r2SCAN meta-GGA run on amorphous SiO2/largely crystalline HfO2 with an oxide layer of 50% Ge and 50% Sr (remark: a learned potential made the glass) finished: ΔVth = -0.640 V, thickness added by the inserted layer = 2.576 angstrom, E_form per cation w.r.t. crystalline oxide = -0.610 eV
r2SCAN+rVV10 run on P63/mmc Cr2AlC(10-10) on Imma Zn2SnO4(100) [spinel (110)] finished: shortest interfacial contact distance = 1.74 angstrom, interfacial dipole energy = -0.57 eV
r2SCAN meta-GGA run on Ta3Au on c-BN(001) finished: specific interfacial energy = 3.23 J m-2
r2SCAN+rVV10 run on P-6m2 TaN(10-10) on I4/mmm Bi2O2Te(112) finished: shortest interfacial contact distance = 2.77 angstrom, interfacial dipole energy = 0.91 eV
r2SCAN+rVV10 with HSE06 band edges run on ferroelectric orthorhombic HfO2(100)/CaGe2O5(100) heterojunction finished: valence-band offset (HfO2 minus CaGe2O5) = 0.14 eV, conduction-band offset (HfO2 minus CaGe2O5) = 1.51 eV
r2SCAN+rVV10 run on Ca4Sb2O(001) covered by ThRh3(100) finished: shortest interfacial contact distance = 2.58 angstrom, interfacial dipole energy = 1.78 eV
r2SCAN+rVV10 run on CaP(10-10) covered by ZrMo2O8(001) finished: W_sep = 1.55 J m-2, shortest interfacial contact distance = 2.24 angstrom, interfacial dipole energy = 1.55 eV
r2SCAN with HSE06 band edges run on YZn12/4H-SiC(0001) Schottky contact (remark: this method failed its lab check) finished: Schottky barrier to the conduction band = 1.32 eV, Schottky barrier to the valence band = 1.82 eV
r2SCAN+rVV10 with HSE06 band edges run on Im-3m Li(111) on P63/mmc WSe2(0001) (remark: this method failed a lab check: a barrier's change between two metals on one substrate) finished: Schottky barrier to the conduction band = 0.40 eV, Schottky barrier to the valence band = 1.01 eV
r2SCAN+rVV10 with HSE06 band edges run on R-3m MoB2(10-14) on Pmc21 AlInN2(100) [wurtzite (11-20)] (remark: this method failed a lab check: a barrier's change between two metals on one substrate) finished: Schottky barrier to the conduction band = -0.01 eV, Schottky barrier to the valence band = 2.52 eV
r2SCAN meta-GGA run on crystalline Ru3Ta/a-Al2O3 interface, with 2 O/nm² at the interface (remark: a learned potential made the glass; this method failed its lab check) finished: eWF = 4.688 eV
r2SCAN+rVV10 run on Ni3Sn4(100) covered by NbAs(103) finished: shortest interfacial contact distance = 2.29 angstrom, ΔΦ (NbAs relative to Ni3Sn4) = 0.44 eV
r2SCAN+rVV10 run on CaMgC2O6(10-11) covered by FeNi3(110) (remark: this method failed a lab check: work of separation) finished: W_sep = 0.77 J m-2
r2SCAN+rVV10 run on Fm-3m PbS(100) on Pnnm RuP2(101) finished: W_sep = 1.12 J m-2, shortest interfacial contact distance = 2.29 angstrom, interfacial dipole energy = -1.38 eV
r2SCAN with HSE06 band edges run on TiAl/4H-SiC(000-1) Schottky contact (remark: this method failed its lab check) finished: Schottky barrier to the conduction band = 0.69 eV, Schottky barrier to the valence band = 2.44 eV
r2SCAN+rVV10 run on CsAuCl3(112) covered by Cu3Au(110) (remark: this method failed a lab check: work of separation) finished: W_sep = 1.64 J m-2
r2SCAN+rVV10 run on P-6m2 MoP(0001) on I-42d CuInS2(101) (remark: this method failed a lab check: work of separation) finished: W_sep = 3.01 J m-2
r2SCAN meta-GGA run on ErAs/CdZnTe2(001) Schottky contact finished: specific interfacial energy = 0.34 J m-2
r2SCAN+rVV10 run on Sb2Te3(0001) covered by WB(001) finished: shortest interfacial contact distance = 2.57 angstrom, interfacial dipole energy = 0.36 eV
r2SCAN with HSE06 band edges run on CaSi/InAlAs2(110) Schottky contact (remark: this method failed a lab check: a barrier's change between two contacts on one III–V crystal; this method failed a lab check: a barrier's change between two nitrides or other such compounds on Si or Ge) finished: Schottky barrier to the conduction band = -0.35 eV, Schottky barrier to the valence band = 1.71 eV
r2SCAN+rVV10 run on Ga2Te5(121) covered by ScF3(100) finished: W_sep = 0.34 J m-2, shortest interfacial contact distance = 1.97 angstrom, interfacial dipole energy = 0.25 eV
r2SCAN+rVV10 run on GaSb(110) covered by InP(110) finished: W_sep = 1.52 J m-2, shortest interfacial contact distance = 2.37 angstrom, dipole at the interface = 0.08 eV
r2SCAN meta-GGA run on ScPt/AlN(10-10) Schottky contact finished: specific interfacial energy = 1.33 J m-2
r2SCAN+rVV10 with HSE06 band edges run on P42/mnm MoO2(100) on I-42m NiSi3P4(102) (remark: this method failed a lab check: a barrier's change between two metals on one substrate) finished: Schottky barrier to the conduction band = 0.55 eV, Schottky barrier to the valence band = 0.37 eV